Calculated properties

We ran anisotropic Eliashberg theory in PBEsol, with spin-orbit coupling on Hf3Te2 (I4/mmm) and found that its Tc within anisotropic Migdal-Eliashberg theory (SOC included) is 0.1 K. When OsTa2W (Fm-3m) is calculated with anisotropic Eliashberg theory in PBEsol, with spin-orbit coupling, the Tc within anisotropic Migdal-Eliashberg theory (SOC included) is 0.0 K.